| Crystal | Space group | Functional | Bulk modulus K [GPa] |
|---|---|---|---|
| NiAl3O5 | Pmmm, #47 | r2SCAN+U | 180 |
| CaAl2F8 | C2/m, #12 | r2SCAN | 75 |
| Si3PCl | Pca2_1, #29 | r2SCAN+rVV10 | 31 |
| Sn3S4 | C2/m, #12 | r2SCAN+rVV10 | 40 |